Simulation summary

## [Ba(NH$_{3}$)(OH)(H$_{2}$O)$_{6}$]⁺ dissolved in water, distorted dodecahedral, singlet
ωB97M-V/SMD//B3LYP-D4 with no outer waters results
HOMO energy: -9.830 eV
LUMO energy (may be a diffuse state): 0.275 eV
continuum solvation energy: -347.9 kJ/mol
dipole moment (about the center of mass): 12.58 D

## [Au(C$_{2}$H$_{3}$O$_{2}$)(OH)]− in water, linear, singlet, ligand bound by 1 carboxyl O; ligand, in any protonation state: acetate
ωB97M-V/SMD//B3LYP-D4 with no outer waters results
HOMO energy: -9.143 eV
LUMO energy (may be a diffuse state): 1.060 eV
continuum solvation energy: -255.3 kJ/mol
dipole moment (about the center of mass): 5.67 D